Formula & Space group & Case & Theory & Remark & Result \\
\hline
first-order saddle point along the gas-phase abstraction path from WOF4 + GeH3 to WOF3 + GeH3F & - & reaction path with 2S+1 = 2 & ωB97X-D3(BJ) & - & imaginary-mode wavenumber (magnitude) 598 cm⁻¹; internuclear distance R(W–Ge) of the additional bond between the two reactant fragments 3.75 Å; Mayer bond order of the extra tungsten–germanium bond connecting the two reactant fragments 0.25; overall charge on the first reactant's atoms by Hirshfeld (stockholder) partitioning -0.15 e; net spin population (α − β) on the first reactant moiety 0.40 \\
N diffusion along the coincidence interface of W(001) with TiN(001) & - & commensurate 8:9 interface supercell, rotated 45°, TiN strained -0.2%/-0.2% & GGA-PBEsol & the same calculation in r2SCAN missed its lab check; an idealized interface & energy of the N interstitial relative to the lowest-energy N configuration there 0.00 eV \\
alpha-aluminium oxide & R-3c, rhombohedral & Pt substituting for Al (PtAl), -3 charge state, Pt relaxed off-center, excluding scattering by free carriers, orientationally averaged & r2SCAN + T-matrix and Boltzmann transport & this method missed its lab check on dopants that give free carriers; the defect's scattering is probably a little low; may not be converged in the phonon mesh & κ_L at room temperature with 1 × 10¹⁷ defects/cm³ 39.4 W/(m·K); κ_ph (T = 300 K, n_def = 1 × 10¹⁸ cm⁻³) 38.8 W/(m·K); k_L (300 K, defect conc. 1e19 cm⁻³) 34.3 W/(m·K); lattice heat conductivity for 1 × 10²⁰ defects per cubic centimetre at room temperature 20.0 W/(m·K) \\
InP (indium(III) phosphide) & - & S_i migration, path: the lowest for long-range travel, charge 0 & r²SCAN & this method missed its lab check & migration energy E_m at ΔV/V_0 = -1.5% (hydrostatic) 0.920 eV; migration energy E_m at ΔV/V_0 = +1.5% (hydrostatic) 0.887 eV; lowest migration barrier over all orientations under -2% biaxial strain in the (001) plane 0.882 eV; lowest migration barrier over all orientations under +2% biaxial strain in the (001) plane 0.861 eV; activation energy for migration in the most favorable orientation, uniaxially stressed along [110] to -1% strain 0.903 eV; activation energy for migration in the most favorable orientation, uniaxially stressed along [110] to +1% strain 0.940 eV \\